compound  symmetry  case  theory  remark  result
alpha-Al2O3  -  carbon on the oxygen site (C_O), charge +1, spin 1/2, about C1 symmetry, nucleus: O with 1 C at 1.56 Å and 3 Al at 1.86 to 2.06 Å, 1.56 Å from the atom with the most spin  DD-PBE0 on HSE06 geometries  this charge is never the stable one  isotropic hyperfine parameter a for ¹⁷O -2.84 MHz; A_dip(¹⁷O) (A∥ = A_iso + 2A_dip) -6.53 MHz; electric quadrupole interaction constant eQV_zz/h of O-17 -8.55 MHz; local spin population from Voronoi analysis 0.026 electrons
α-quartz SiO2  No. 154  complex formed by arsenic on the silicon site and an interstitial fluorine atom (As_Si–F_i), charge -1, spin 1/2, about C1 symmetry, nucleus: O with 1 Si at 1.59 Å and 1 As at 1.85 Å, 1.85 Å from the atom with the most spin  hybrid DFT (HSE06)  this charge is never the stable one  isotropic hyperfine parameter a for ¹⁷O -75.8 MHz; A_dip(¹⁷O) (A∥ = A_iso + 2A_dip) -27.2 MHz; local spin population from Voronoi analysis 0.157 electrons; site-projected net spin of s character (PAW sphere) 0.009 electrons; atomic p spin population ρ_p (PAW sphere) 0.130 electrons
ferroelectric orthorhombic HfO2  -  aluminum on the hafnium site (Al_Hf), charge 0, spin 1/2, about C1 symmetry, nucleus: O with 3 Hf at 2.01 to 2.22 Å, 2.67 Å from the atom with the most spin  DD-PBE0 on HSE06 geometries  a lower, rearranged state exists; the electron may be partly the host's own  isotropic hyperfine parameter a for ¹⁷O -9.98 MHz; A_dip(¹⁷O) (A∥ = A_iso + 2A_dip) -9.92 MHz; electric quadrupole interaction constant eQV_zz/h of O-17 1.85 MHz; local spin population from Voronoi analysis 0.056 electrons